[r2SCAN+rVV10] PbTcI2Cl4 in P-1: net moment = 0.00 μB/atom
[HSE06+D3] Cd3I10Sr2 in P-3m1, No. 164: calculated band gap = 3.31 eV
[DFT (PBE)] CdNa2Sb2Zn in Pmc2_1, No. 26: density = 4.98 g/cm³, energy above competing phases = 5 meV/atom, cohesive energy = 1.89 eV/atom
[r2SCAN+rVV10] HgO6SnTe in P4_2nm, No. 102: shear modulus = 47 GPa, Young's modulus = 130 GPa